First-principles data

rev-vdW-DF2//r2SCAN+rVV10 run on β-PbF2(111), reaction Pb* + 2 F* + 2 SiBr4(g) → Pb vacancy + PbBr2(g) + 2 SiFBr3(g) at a top Pb atom (originally bonded to 7 F), 1.35 nm² cell (remark: r2SCAN+rVV10 missed its lab check on which materials etch; may include a rearrangement of the surface; the vacancy's form may be peculiar to r2SCAN+rVV10) finished: ΔE_rxn per atom removed (overall reaction) = 1.21 eV
r2SCAN+rVV10 run on solid MgCl₂ (R-3m), etch reaction MgCl2(s) + 2 CH3SH(g) → Mg(SCH3)2(g) + 2 HCl(g) finished: ΔE_rxn per atom removed (overall reaction) = 4.54 eV
ωB97M-V//r2SCAN+rVV10 run on CaF₂ surface with (111) orientation, reaction Ca* + 2 F* + pyridine(g) → Ca vacancy + CaF2(py)(g) (py = pyridine) at a top Ca atom (originally bonded to 7 F), 1.52 nm² cell (remark: not checked against measurements) finished: ΔE_rxn per atom removed (overall reaction) = 5.54 eV
r2SCAN+rVV10 run on α-AlF₃(011̄2) (CN = 5 site), reaction Al* + 3 F* + Htfac(g) → Al vacancy + AlF2(tfac)(g) + HF(g) (tfac = trifluoroacetylacetonate) at a top Al atom (originally bonded to 5 F), 1.92 nm² cell (remark: this method missed its lab check on which materials etch) finished: ΔE_rxn per atom removed (overall reaction) = 4.66 eV
HSE06-D3(BJ)//r2SCAN+rVV10 run on solid LaCl₃ (P63/m), etch reaction LaCl3(s) + 2 SMe2(g) → LaCl3(SMe2)2(g) (remark: only r2SCAN+rVV10 has a lab check's verdict) finished: ΔE_rxn per atom removed (overall reaction) = 1.60 eV
ωB97M-V//r2SCAN+rVV10 run on bulk ZrF4 (C2/c), etch reaction ZrF4(s) + 3 Htfac(g) → ZrF(tfac)3(g) + 3 HF(g) (tfac = trifluoroacetylacetonate) (remark: only r2SCAN+rVV10 has a lab check's verdict) finished: ΔE_rxn per atom removed (overall reaction) = 2.06 eV
HSE06-D3(BJ)//r2SCAN+rVV10 run on CoCl₂(101̄4) with one added CoCl₂ unit, reaction Co* + 2 Cl* + 2 HI(g) → CoI2(g) + 2 HCl(g) at the added Co atom (originally bonded to 4 Cl), 1.49 nm² cell (remark: r2SCAN+rVV10 missed its lab check on which materials etch) finished: ΔE_rxn per atom removed (overall reaction) = 1.00 eV
r2SCAN+rVV10 run on δ-ZnCl₂ (100) slab, reaction Zn* + 2 Cl* + H2O(g) → Zn vacancy + ZnCl(OH)(g) + HCl(g) at a top Zn atom (originally bonded to 4 Cl), 1.82 nm² cell (remark: this method missed its lab check on which materials etch) finished: ΔE_rxn per atom removed (overall reaction) = 3.55 eV
ωB97M-V//r2SCAN+rVV10 run on fluorinated (1̄11)-oriented slab of monoclinic HfO₂ with 18.3 × 10¹⁴ fluorine atoms per cm², reaction Hf* + 4 F* + 3 H2O(g) → Hf vacancy + HfF(OH)3(g) + 3 HF(g) at a top Hf atom (originally bonded to 6 F; already out on the surface, 6.3 Å from its lattice site), in a rebuilt form of the surface, 1.31 nm² cell (remark: r2SCAN+rVV10 missed its lab check on which materials etch; the surface has many rebuilt forms, and lower ones may exist; the surface is metastable, as it has a lower form) finished: ΔE_rxn per atom removed (overall reaction) = 4.10 eV
HSE06-D3(BJ)//r2SCAN+rVV10 run on hexacoordinate site on the (011̄2) face of GaF₃, reaction Ga* + 3 F* + 3 Zn(C2H5)2(g) → Ga vacancy + Ga(C2H5)3(g) + 3 ZnF(C2H5)(g) at a top Ga atom (originally bonded to 6 F), 2.01 nm² cell (remark: r2SCAN+rVV10 missed its lab check on which materials etch) finished: ΔE_rxn per atom removed (overall reaction) = 3.35 eV
rev-vdW-DF2//r2SCAN+rVV10 run on InF₃ surface with (011̄2) orientation, reaction In* + 3 F* + DME(g) → In vacancy + InF3(DME)(g) (DME = 1,2-dimethoxyethane) at a top In atom (originally bonded to 6 F), 1.17 nm² cell (remark: not checked against measurements) finished: ΔE_rxn per atom removed (overall reaction) = 2.82 eV
r2SCAN+rVV10 run on HfF₄(100) with one added HfF₄ unit, reaction Hf* + 4 F* + Ga(NMe2)3(g) → HfF3(NMe2)(g) + GaF(NMe2)2(g) at the added Hf atom (originally bonded to 6 F), 1.52 nm² cell (remark: this method missed its lab check on which materials etch) finished: ΔE_rxn per atom removed (overall reaction) = 2.48 eV
r2SCAN+rVV10 run on solid CuCl₂ (C2/m), etch reaction CuCl2(s) + iPrOH(g) → CuCl(OiPr)(g) + HCl(g) finished: ΔE_rxn per atom removed (overall reaction) = 2.49 eV
RPBE//r2SCAN+rVV10 run on fluorinated (110) surface of rutile SnO₂ bearing 9.3 F atoms per nm², reaction Sn* + 4 F* + pyridine(g) → Sn vacancy + SnF4(py)(g) (py = pyridine) at a top Sn atom (originally bonded to 5 O and 1 F), 1.29 nm² cell (remark: not checked against measurements; sensitive to the slab's thickness) finished: ΔE_rxn per atom removed (overall reaction) = 1.79 eV
RPBE//r2SCAN+rVV10 run on CdF₂ surface with (111) orientation, reaction Cd* + 2 F* + 2 NH3(g) → Cd vacancy + CdF2(NH3)2(g) at a top Cd atom (originally bonded to 7 F), 1.50 nm² cell (remark: not checked against measurements) finished: ΔE_rxn per atom removed (overall reaction) = 1.42 eV
rev-vdW-DF2//r2SCAN+rVV10 run on bare bixbyite Y₂O₃(111) surface, reaction Y* + 3 HCl(g) + DME(g) → Y vacancy holding 3 H + YCl3(DME)(g) (DME = 1,2-dimethoxyethane) at a top Y atom (originally bonded to 5 O), 1.94 nm² cell (remark: not checked against measurements) finished: ΔE_rxn per atom removed (overall reaction) = -2.04 eV